Computed values

1. BaLa4Si3 [I4/mcm], (112)-oriented surface: DFT-r2SCAN work function Φ 2.33 eV
2. Sn2Ge7Si6 [C2221]: r²SCAN+rVV10 formation energy from the elements 0.05 eV/atom
3. La5Zn3P3O5Br2 [P4/nmm]: r²SCAN+rVV10 ρ_calc 5.91 g/cc, ΔE vs. competing phases 4 meV per atom, cohesive energy 5.52 eV/atom
4. Ag8Ir8O27 [Pm]: DFT-r2SCAN cell volume per atom 11.9 A^3/atom
5. SrNb2Se4 [Pbcm]: r²SCAN+rVV10 cell volume per atom 23.8 A^3/atom
6. Na3Zn4InF12 [Im-3]: DFT-HSE06 computed energy gap 4.86 eV
7. ZnInGa2As3Te [Pc]: r²SCAN+rVV10 magnetization M 0.00 μB/atom
8. Ba2HfSe4 [Cmce]: r²SCAN+rVV10 incompressibility 53 GPa